Q: What does PET-OMat-S (machine-learned potential) give for Sc₄PTe₄ in I4/m, #87?
A: The lowest ω_opt(Γ) (< 0 if imaginary) is 67.63 cm^-1.

Task: estimate the DFT-PBEsol result for ScAuLiAl in F-43m, #216.
Answer: lowest ω_opt(Γ) (< 0 if imaginary) 176.2 cm^-1

Task: estimate the DFT (LDA) result for Ti₂CrIr₂NiGa₂ in P-4m2, #115.
Answer: lowest ω_opt(Γ) (< 0 if imaginary) 93.63 cm^-1

Q: What does PBEsol+D3(BJ) give for LaH2Br in R-3m?
A: The lowest ω_opt(Γ) (< 0 if imaginary) is 46.21 cm^-1.

Task: estimate the DFT-PBEsol result for Mn₂Fe₅Zn in I4/mmm, #139 (remark: doubtful).
Answer: lowest ω_opt(Γ) (< 0 if imaginary) 161.5 cm^-1

Q: What does PET-MAD-S 1.6 (machine-learned potential) give for ScCu₅ in F-43m, #216?
A: The lowest ω_opt(Γ) (< 0 if imaginary) is 102.5 cm^-1.

Task: estimate the MACE-MPA-0 (machine-learned potential) result for HgMg3STe3 in R3m.
Answer: lowest ω_opt(Γ) (< 0 if imaginary) 25.11 cm^-1

Task: estimate the PET-OMAD-S (machine-learned potential) result for Pb₆Se₅Te in P-3m1, #164.
Answer: lowest ω_opt(Γ) (< 0 if imaginary) 26.50 cm^-1

Q: What does PET-OMat-S (machine-learned potential) give for In4Sb3Se in Pmm2?
A: The lowest ω_opt(Γ) (< 0 if imaginary) is 11.27 cm^-1.

Task: estimate the DFT-PBEsol result for GeSiO4 in C2221 (+1.5% biaxial strain in the (010) plane).
Answer: lowest ω_opt(Γ) (< 0 if imaginary) 60.37 cm^-1, mean high-frequency relative permittivity 2.542 and directionally averaged long-wavelength refractive index 1.594

Q: What does MACE-MPA-0 (machine-learned potential) give for Ba₂GaNbO₆ in P4/mmm, #123 (uniaxially strained by -1.6% along [100])?
A: The lowest ω_opt(Γ) (< 0 if imaginary) is -101.6 cm^-1.

Q: What does DFT-r2SCAN give for Ir₂CuAl in P4/mmm, #123?
A: The lowest ω_opt(Γ) (< 0 if imaginary) is 77.19 cm^-1.

Task: estimate the SevenNet-0 (machine-learned potential) result for NiCr₂SnO₆ in R3, #146.
Answer: lowest ω_opt(Γ) (< 0 if imaginary) 155.6 cm^-1

Q: What does MACE-MPA-0 (machine-learned potential) give for TiTaW3 in Fmm2?
A: The lowest ω_opt(Γ) (< 0 if imaginary) is 65.09 cm^-1.

Task: estimate the DFT-HSE06 result for RhRu₆Pt in P-6m2, #187.
Answer: lowest ω_opt(Γ) (< 0 if imaginary) 118.3 cm^-1

Task: estimate the rVV10 result for C₂₀H₈S₂ in P2₁/c, #14 (at p = 3 GPa).
Answer: lowest ω_opt(Γ) (< 0 if imaginary) 29.87 cm^-1

Q: What does rVV10 give for C₃H₅AuClN in P2₁/m, #11 (at p = 2 GPa)?
A: The lowest ω_opt(Γ) (< 0 if imaginary) is 37.52 cm^-1.

Task: estimate the MACE-MPA-0 (machine-learned potential) result for FeRh₂Al₄ in I4/mmm, #139.
Answer: lowest ω_opt(Γ) (< 0 if imaginary) 89.67 cm^-1

Q: What does DFT-PBEsol give for NiAs-type TiTe in P63/mmc?
A: The lowest ω_opt(Γ) (< 0 if imaginary) is 130.1 cm^-1.

Task: estimate the SevenNet-l3i5 (machine-learned potential) result for BaSr₄Mg₄ in I4/mmm, #139 (remark: doubtful: it relaxed to a cell whose proportions differ from the given one's by over 8%).
Answer: lowest ω_opt(Γ) (< 0 if imaginary) 17.16 cm^-1

Q: What does PET-OMat-S (machine-learned potential) give for full-Heusler VFe₂Al (-0.5% (001) biaxial strain)?
A: The lowest ω_opt(Γ) (< 0 if imaginary) is 237.7 cm^-1.

Q: What does DFT-r2SCAN give for Pb₂Zn₃S₂Se₃ in Imm2, #44?
A: The lowest ω_opt(Γ) (< 0 if imaginary) is -42.11 cm^-1.

Q: What does DFT-PBEsol give for LiAu₂ in Fd-3m, #227 (fixed LiPt₂ cell)?
A: The lowest ω_opt(Γ) (< 0 if imaginary) is -41.80 cm^-1.

Q: What does PET-MAD-S 1.6 (machine-learned potential) give for In₈Pb₂AsP₃ in Pm, #6?
A: The lowest ω_opt(Γ) (< 0 if imaginary) is 28.76 cm^-1.

Task: estimate the PET-OMAD-S (machine-learned potential) result for CsRb₃Pb₂Sn₂ in Pm, #6.
Answer: lowest ω_opt(Γ) (< 0 if imaginary) 29.68 cm^-1

Q: What does SevenNet-l3i5 (machine-learned potential) give for Pd₁₀AlGaAs₂ in I4/mmm, #139?
A: The lowest ω_opt(Γ) (< 0 if imaginary) is 30.59 cm^-1.

Task: estimate the PET-OMat-S (machine-learned potential) result for ZrTi₂V₆ in C2/m, #12.
Answer: lowest ω_opt(Γ) (< 0 if imaginary) 66.64 cm^-1

Q: What does SevenNet-l3i5 (machine-learned potential) give for VIr₇ in P-6m2, #187?
A: The lowest ω_opt(Γ) (< 0 if imaginary) is 76.88 cm^-1.

Q: What does PET-MAD-S 1.6 (machine-learned potential) give for TaWTi3C5 in R3m?
A: The lowest ω_opt(Γ) (< 0 if imaginary) is 68.36 cm^-1.

Q: What does r2SCAN+D3(BJ)-ATM give for Ba₂Si₃O₈ in P2₁, #4 (+1.5% (001) biaxial strain)?
A: The lowest ω_opt(Γ) (< 0 if imaginary) is 46.67 cm^-1.

Task: estimate the DFT-PBEsol result for Ti2Nb3Ru5 in P4/mmm.
Answer: lowest ω_opt(Γ) (< 0 if imaginary) 32.21 cm^-1

Q: What does DFT-PBEsol give for AgSbF₄ in P4/mmm, #123?
A: The lowest ω_opt(Γ) (< 0 if imaginary) is -159.9 cm^-1, the E_onset (α = 10 μm⁻¹) is 3.886 eV, the optical reflectivity at a wavelength of 589 nm is 12.09 %, the index of refraction n for 589 nm light is 2.066, the absorption index k at 589 nm is 0.004 and the index of refraction n for 193 nm light is 1.421.